DFT results

When Sb2Se2BrCl (Pm) is calculated with rev-vdW-DF2, the energy of mixing from SbSeCl and SbSeBr in the P3m1 structure is 1.423 meV/atom.